According to rev-vdW-DF2 + harmonic transition-state theory, outward diffusion of H at the ferromagnetic Ni(111) surface (2.1 H atoms/nm², from its most stable site 2.15 to 4.3 Å deep to that up to 2.15 Å deep, no tunneling) has a log10 k (k in s⁻¹) at 200 °C of 7.4, a log10 k (k in s⁻¹) at 300 °C of 8.4 and a log10 k (k in s⁻¹) at 400 °C of 9.1.

According to r2SCAN+rVV10, AlMe3 adsorbed on hydroxylated β-Ga2O3(010), with 5.8 terminal OH and 5.8 bridging OH per nm² (coverage 0.73 per nm², intact) (remark: at best metastable, as a reacted form is lower in r2SCAN+rVV10) has a shortest interfacial Al-O bond, adsorbate Al to substrate O of 1.91 Å and a largest change in d(Al–C) from the free to the adsorbed molecule of 0.054 Å.

At the rev-vdW-DF2//r2SCAN+rVV10 level, the reaction C3H9OSi* + H* → C3H10OSi at a full inhibitor layer of (dimethylamino)trimethylsilane (bound by SiMe3(NMe2) + H* → SiC3H9* + C2H7N; 2.5 per nm²) on α-cristobalite SiO2(101) with 4.9 Q³ silanols per nm² (1.63 nm² cell) (remark: r2SCAN+rVV10 missed its lab check on layers' densities and losses) shows a reaction energy to the separated products of 4.84 eV.

At the r²SCAN level, an O atom (neighbours Ga at 1.86 Å (which has 4 O), Ga at 1.91 Å (4 O), In at 2.30 Å (5 O); 3.17 Å from the defect) at an O vacancy (charge +1; the missing O was bonded to 1 In and 2 Zn; nearest metals Zn at 2.1 Å, Zn at 2.2 Å, In at 2.2 Å, Zn at 3.5 Å and In at 5.0 Å) in amorphous InGaZnO4 of low density (5.24 g/cm³) (remark: a learned potential made the glass; this form is never the stable one in HSE06) shows a site-projected s spin magnetisation (PAW sphere) of 0.006 electrons and a p-electron spin moment of the atom within its PAW sphere of 0.032 electrons.

At the ωB97X-D3(BJ) level, gaseous Mg(OEt)2⁺ (doublet, cation of: diethoxomagnesium) shows a shortest center-to-ligand Mg-O distance of 1.721 Å, a longest Mg(center)–O(ligand) distance of 1.955 Å and an O-Mg-O bond angle of 172 degrees.

At the scalar-relativistic CCSD(T) level, a single gas-phase pair of neutral K and Sb atoms (lowest electronic state found, classical scattering by the repulsive part of the potential, by centre-of-mass energy) (remark: not checked against measurements) shows a MTCS at 100 eV of 4.81 Å², a MTCS at 300 eV of 2.82 Å², a MTCS at 1000 eV of 1.43 Å² and a MTCS at 3000 eV of 0.701 Å².

At the r2SCAN + T-matrix and Boltzmann transport level, interstitial fluorine in boron nitride in F-43m (charge -1, no free-carrier scattering) (remark: this method missed its lab check on dopants that give free carriers; the defect's scattering is probably a little low) shows a lattice thermal conductivity (LTC) with 1 × 10^17 defects/cm^3 at T = 300 K of 812 W/mK, a lattice thermal conductivity κL (300 K, 1e18 defects/cm³) of 795 W/mK, a κph (T = 300 K, n_def = 1 × 10¹⁹ cm⁻³) of 669 W/mK, a 300 K lattice thermal conductivity at a defect density of 1E20 cm-3 of 345 W/mK and a phonon heat conductivity for 1 × 10²¹ defects per cubic centimeter at 300 K of 130 W/mK.

According to r²SCAN, nitrogen-site aluminum in tantalum nitride in P-6m2 has a Bader charge on Al of 1.62 e, a magnetic moment on the Al atom of 0.0 μ_B, a relaxation volume of 13.8 Å3, a shortest Al-Ta interatomic distance of 2.36 Å and a shortest Al-N interatomic distance of 2.94 Å.

According to PBEsol on rescaled r2SCAN geometries (VASP), Al on Si's site at the triple Shockley stacking fault (5,3) on (0001) in SiC in P63mc (4H polytype, Zhdanov numbers counted towards the Si face, charge -1) (remark: not checked against measurements; uncertain by about 0.01 eV from the potential step across the fault) has a segregation energy (on the site nearest the fault plane, negative if bound, from the bulk's hexagonal site, from the side of the polar fault on which the guest's energy is lower) of 0.137 eV and a segregation energy (on the lowest site near the fault, negative if bound, from the bulk's hexagonal site, from the side of the polar fault on which the guest's energy is lower) of 0.068 eV.

At the HSE06 on r2SCAN geometries level, a Ga atom (bonded to 5 O; 3.96 Å from the defect) at an O vacancy (charge +2; the missing O was bonded to 4 In; nearest metals In at 2.3 Å, In at 2.3 Å, In at 2.6 Å, In at 2.6 Å and In at 3.3 Å) in amorphous mixed oxide of indium, gallium and zinc in the atomic proportions 4:2:3 (remark: such values missed their lab check; a learned potential made the glass) shows a ⁷¹Ga quadrupole coupling constant (C_Q) of 14.1 MHz.

According to r2SCAN + SOC + Boltzmann transport with a constant mean free path, Pt5P2 in C2/c (r2SCAN structure, axes b < c < a) (remark: the same calculation in r2SCAN missed its lab check) has an apparent Hall density at T = 295 K based on the magnitude of the average RH of 5.09 ×10²² cm⁻³ and a 295 K Hall mobility per nm of MFP of 0.554 cm² V⁻¹ s⁻¹.

According to detailed balance with unit sticking on r2SCAN+rVV10//rev-vdW-DF2, ScCp2Cl adsorbed on Sc/Si-terminated ScSi(010) (axes c < a < b) (remark: the same calculation in rev-vdW-DF2 missed its lab check on binding energies) has a log10(k_des/s⁻¹) at 200 °C of -8.5, a log10(k_des/s⁻¹) at 300 °C of -3.8 and a log10(k_des/s⁻¹) at 400 °C of -0.6.

According to scalar-relativistic MP2, a single gas-phase pair of neutral F and Cu atoms (lowest electronic state found, head-on collision, by centre-of-mass energy) (remark: not checked against measurements) has an apsis of the collision at 1000 eV of 0.3987 Å and an apsis of the collision at 3000 eV of 0.2562 Å.

At the PBE0-D3(BJ)//ωB97X-D3(BJ) level, the dissociative attachment process e + CH2Br → Br⁻ + CH2 in the gas phase (remark: not checked against measurements) shows a reaction threshold energy from thermochemistry at 0 K of 0.20 eV.

At the transition-state theory with Eckart tunneling on PBE0-D3(BJ)//ωB97X-D3(BJ) level, the gas-phase oxidative addition of NH3 to Pt(CH2CHCH2)2 to form PtH(CH2CHCH2)2(NH2) (remark: the same calculation in ωB97M-V missed its lab check on rates; may be far slower at low pressure) shows a log10(k∞/cm³ molecule⁻¹ s⁻¹) at 100 °C of -37.1, a log10(k∞/cm³ molecule⁻¹ s⁻¹) at 200 °C of -31.9, a log10(k∞/cm³ molecule⁻¹ s⁻¹) at 300 °C of -28.5 and a log10(k∞/cm³ molecule⁻¹ s⁻¹) at 400 °C of -26.1.

At the r²SCAN level, an O atom (bonded to 1 In and 3 Ga; 2.56 Å from the defect) at an O vacancy holding one H (charge +1; as H on metal; the missing O was bonded to 2 In and 2 Ga; nearest metals Ga at 1.8 Å, Ga at 2.2 Å, In at 2.3 Å, In at 2.7 Å and Ga at 3.5 Å) in a-InGaO (In:Ga = 1:2) (remark: such values missed their lab check; a learned potential made the glass; includes a lasting rearrangement of the glass) shows a ¹⁷O quadrupolar coupling constant C_Q of -2.69 MHz and a ηQ of 0.74.

According to RPBE//rev-vdW-DF2, the reaction Ir(EtCp)(chd)* + O* → Ir(cyclo[C(CHCH3)CHCHCHCH])(chd)* + OH* on Ir(111) (chd: 1,3-cyclohexadiene) has a barrier height from the separately adsorbed reactants of 1.09 eV.

At the ωB97M-V//ωB97X-D3(BJ) level, the gas-phase dissociation InH3(PMe3)⁻ (in loosely held pieces) → InH3⁻ + PMe3 (remark: not checked against measurements; the ion is at best metastable; a dipole-bound anion wouldn't show in this basis) shows a fragmentation energy at 0 K of 0.26 eV.

At the r2SCAN+rVV10 level, HCl-exposed a-HfO2 (initially 6.7 OH/nm²), HCl uptake 0.8 nm⁻² (1.20 nm² cell) (remark: a rebuilt layer, which a real surface needn't reach; one patch of a glass that a learned potential made) shows a number of broken back bonds per cell of 2.

According to LAK on r2SCAN geometries, an O atom (bonded to 1 Ga and 2 Zn; 3.89 Å from the defect) at interstitial H (charge +1; as a hydroxyl; nearest metals Zn at 2.3 Å, Ga at 2.5 Å, Zn at 2.5 Å, In at 2.6 Å and Zn at 2.9 Å) in amorphous mixed oxide of indium, gallium and zinc in the atomic proportions 1:1:4 (remark: such values missed their lab check; a learned potential made the glass; includes a lasting rearrangement of the glass; the sign means little, as η is near 1) has a ¹⁷O quadrupolar coupling constant C_Q of -3.10 MHz.

At the harmonic transition-state theory on rev-vdW-DF2 level, the reaction RuCp(CO)2* → RuCp(CO)* + CO* on Ru(10-11) (remark: this method missed its lab check on barriers) shows a lg(k_fwd/s⁻¹) at 200 °C of 11.7, a lg(k_fwd/s⁻¹) at 300 °C of 12.0, a lg(k_fwd/s⁻¹) at 400 °C of 12.3 and a log10(k_rev/s⁻¹) at 300 °C, per site at unit coverages of 7.7.

At the r2SCAN+rVV10 level, Te on Se's site in free-standing monolayer 1T-PtSe2 shows a ground-state charge for electron chemical potential at midgap of 0.00 e.

At the r²SCAN level, monoclinic P21/c HfO2 with Ce replacing 12.5% of the cations, the Ce filling neighbouring cation planes one after another, normal to the polar phase's c axis (stress-free, Hf28Ce4O64 cell) (remark: not checked against measurements) shows an energy above the polar orthorhombic phase (Pca2_1) of -31.4 meV per formula unit.

At the RPBE//rev-vdW-DF2 level, SiBr2N(CH3)2 adsorbed on Si-terminated t-WSi2(112) (remark: the same calculation in rev-vdW-DF2 missed its lab check) shows a formation energy with gas-phase CH4, NH3, SiH4, HBr and H2 molecules as reference of 0.16 eV.

According to r²SCAN, B replacing Si at the coincidence heterointerface of the tetragonal polymorph of WSi2, (110) face, and the Ta-terminated (0001) face of WC-prototype TaN (one solute atom per 0.71 nm², matched at 4:9 surface cells, rotated by 0.2°, TaN strained by 3.1% and 2.3%) (remark: not checked against measurements; an idealized interface, with no sites tried inside the TaN; the host has moments that may be an artifact; the conductor would break within itself first) has a free-surface segregation energy E_seg^FS (solute on the TaN fracture surface, referenced to a substitutional site in bulk WSi2, negative if bound) of -0.68 eV.

At the ωB97X-D3(BJ) level, gaseous Nb(O)Me3⁺ (doublet, cation of: trimethyloxoniobium) shows an E_ZPE of 2.845 eV.

At the r2SCAN+rVV10 level, a free-standing (110) film of 8 cation layers cut from polar orthorhombic (Pca21) Hf0.5Zr0.5O2 (polar axis c, Hf and Zr in alternate planes, with 3 H2O taken up on each face per 37 Å² cell) (remark: not checked against measurements) shows an effective coordination number (ECoN) of cation layer 1, counted from the surface (average of the two surfaces) of 6.7, an effective coordination number (ECoN) of cation layer 2, counted from the surface (average of the two surfaces) of 6.6, an effective coordination number (ECoN) of cation layer 3, counted from the surface (average of the two surfaces) of 6.8 and an effective coordination number (ECoN) of cation layer 4, counted from the surface (average of the two surfaces) of 6.7.

At the r2SCAN-D4//ωB97X-D3(BJ) level, the gas-phase dissociation AlMe2(OH2) → AlMe(OH2) + CH3 (remark: not checked against measurements) shows a bond strength (BDE, 0 K) of 2.22 eV.

According to transition-state theory on optB88-vdW//r2SCAN+rVV10, the reaction Ge2H6 → GeH3* + GeH3* on bare (100)-oriented Ge surface reconstructed into a p(2×2) pattern of tilted dimers (1.28 nm² cell, gas at 10 Pa) (remark: r2SCAN+rVV10 missed its lab check on sticking probabilities; a lower path may exist; other bonds change too; the product can fall back, so it assumes a further step that takes 1 s; with estimated vibrations) has a log10 of the net rate per site in s⁻¹ at 150 °C, for this reaction in the absence of competing ones of -6.4, a log10 of the net rate per site in s⁻¹ at 250 °C, for this reaction in the absence of competing ones of -7.3, a log10 of the net rate per site in s⁻¹ at 350 °C, for this reaction in the absence of competing ones of -7.9 and a log10 of the net rate per site in s⁻¹ at 450 °C, for this reaction in the absence of competing ones of -8.3.

According to PBEsol on r2SCAN+rVV10 geometries, In substituting for Ga at the 180° domain wall on (10-10) in wurtzite GaN (the zigzag inversion boundary IDB*, charge 0, one defect per 99 Å² of wall) (remark: not checked against measurements) has a binding energy of the defect to the domain wall, positive for attraction of 0.007 eV and an unsigned energy difference of the defect between the two domains of 0.000 eV.

According to HSE, oxygen vacancy near the Al2O3/GaN(0001) interface (4.7 Å into the amorphous Al2O3 from interface 2, the N face, (000-1), of GaN against Al2O3, at a site bonded to 3 Al) (remark: one site in one model; this method missed its lab check) has an isotropic hyperfine coupling constant A_iso of the 27Al nucleus with the most spin density, charge state +1 of 325.8 MHz.

At the LAK on r2SCAN geometries level, an O atom (bonded to 3 In and 1 Ga; 3.99 Å from the defect) at interstitial H (charge +1; as a hydroxyl; nearest metals In at 2.4 Å, In at 2.6 Å, In at 2.7 Å, In at 2.7 Å and Ga at 2.9 Å) in a-InGaO (In:Ga = 2:1) (remark: such values missed their lab check; a learned potential made the glass) shows a ¹⁷O quadrupolar coupling constant C_Q of -1.55 MHz.